| compound | symmetry | functional | result |
|---|---|---|---|
| Ca2IrSb2 | C2/m | r2SCAN+rVV10 | ε2^inter(3 eV) 9.3; ε2^inter(5 eV) 8.1 |
| MgGa6Sn2 | #12 | DFT (r2SCAN) | ε2^inter(0.5 eV) 240; ε2^inter(0.75 eV) 140; ε2^inter(1 eV) 86; ε2^inter(1.25 eV) 59; ε2^inter(1.5 eV) 48; ε2^inter(2 eV) 23 |
| LiWPt6 | #123 | DFT (r2SCAN) | ε2^inter(0.5 eV) 48; ε2^inter(0.75 eV) 48; ε2^inter(1 eV) 55; ε2^inter(1.25 eV) 56; ε2^inter(1.5 eV) 45; ε2^inter(2 eV) 39 |
| Sc2RuGa3 | #194 | DFT (r2SCAN) | ε2^inter(3 eV) 16; ε2^inter(5 eV) 10 |
| Y6CuS5 | #12 | DFT (r2SCAN) | ε2^inter(3 eV) 3.3; ε2^inter(5 eV) 4.4 |
| Ti2TaIr3 | #51 | DFT (r2SCAN) | ε2^inter(0.5 eV) 64; ε2^inter(0.75 eV) 36; ε2^inter(1 eV) 35; ε2^inter(1.25 eV) 29; ε2^inter(1.5 eV) 29; ε2^inter(2 eV) 27 |
| FeCoIr2 | #123 | DFT (r2SCAN) | ε2^inter(0.5 eV) 103; ε2^inter(0.75 eV) 89; ε2^inter(1 eV) 68; ε2^inter(1.25 eV) 54; ε2^inter(1.5 eV) 56; ε2^inter(2 eV) 48 |
| Ca2Au3Al4Si | #115 | DFT (r2SCAN) | ε2^inter(0.5 eV) 74; ε2^inter(0.75 eV) 50; ε2^inter(1 eV) 33; ε2^inter(1.25 eV) 24; ε2^inter(1.5 eV) 15; ε2^inter(2 eV) 15 |
| Cu7Ag | I4/mmm | DFT (r2SCAN) | ε2^inter(0.5 eV) 9.2; ε2^inter(0.75 eV) 2.4; ε2^inter(1 eV) 0.95; ε2^inter(1.25 eV) 0.47; ε2^inter(1.5 eV) 0.31; ε2^inter(2 eV) 7.0 |
| LaNi5Si2 | #71 | DFT (r2SCAN) | ε2^inter(3 eV) 11; ε2^inter(5 eV) 7.1 |
| Sc2MgRh3 | P4/mmm | DFT (r2SCAN) | ε2^inter(0.5 eV) 49; ε2^inter(0.75 eV) 46; ε2^inter(1 eV) 40; ε2^inter(1.25 eV) 29; ε2^inter(1.5 eV) 21; ε2^inter(2 eV) 12 |
| CaCu6Zn6 | #71 | DFT (r2SCAN) | ε2^inter(0.5 eV) 168; ε2^inter(0.75 eV) 89; ε2^inter(1 eV) 51; ε2^inter(1.25 eV) 33; ε2^inter(1.5 eV) 21; ε2^inter(2 eV) 10 |